Q: What does PBE give for PbS (space group P6$_{3}$/mmc)?
A: The G$_{H}$ is 26.16 GPa, the Young's modulus (Voigt–Reuss–Hill average) is 67.40 GPa, the total energy with respect to the NaCl-type structure is 60.58 meV per atom, the isotropic Poisson ratio (VRH) is 0.288, the speed of sound (longitudinal, polycrystalline) is 3.475 km/s and the polycrystalline transverse sound velocity is 1.895 km/s.
Experiment gives PbS (Fm-3m) a Young's modulus of 70.2 GPa (300 K, ultrasonic pulse-echo), a Poisson's ratio of 0.267 (isotropic-solid value) and a transverse speed of sound of 1900 m/s, or 1.9 km/s (300 K, ultrasonic pulse-echo). Experiment gives PbS (cubic, Fm-3m) a shear modulus of 33 GPa (polycrystal, 293 K). Experiment gives PbS (galena, Fm-3m) a longitudinal speed of sound of 3.77 km/s.

Q: What does PBE give for B20 MnSi (space group P213) (+1.6% uniaxial strain along [111], other dimensions held)?
A: The DOS within ~0.2 eV of E$_{F}$ is 0.639 states/eV per atom, the spin polarization near E$_{F}$ is -41.79 % and the highest spin magnetic moment among all atomic sites is 0.967 μ_B.
In the lab, unstrained MnSi (B20, P213) shows an ordered moment of 0.4 μB (for Mn, approximate, low-temperature helical phase).

Q: What does PET-OMAD-S (machine-learned potential) give for B$_{2}$FeNi (space group Pmn2$_{1}$) ((001)-plane biaxial strain: +2%)?
A: The atomic volume is 7.9 Å^3/atom.

Q: What does PBEsol give for Al$_{2}$BP$_{3}$ (space group P3m1)?
A: The effective mass of electrons is 0.34 mₑ.

Q: What does r2SCAN give for GeHfO$_{8}$Si$_{2}$ (space group P3m1)?
A: The formation energy is -2.81 eV/atom.

Q: What does revTPSS give for AgLuS2 (space group R-3m)?
A: The minimum optical phonon frequency ω$_{min}$ at the Γ point (imaginary modes negative) is 63.42 cm⁻¹.

Task: estimate the SevenNet-l3i5 (machine-learned potential) result for Al$_{2}$HfO$_{6}$Pb (space group P$\bar{3}$m1).
Answer: stiffness matrix element C44 78.58 GPa

Task: estimate the MACE-MPA-0 (machine-learned potential) result for C$_{4}$MoSi$_{3}$ (space group P3m1) (remark: without LO-TO splitting).
Answer: top zone-centre optical mode 799 cm⁻¹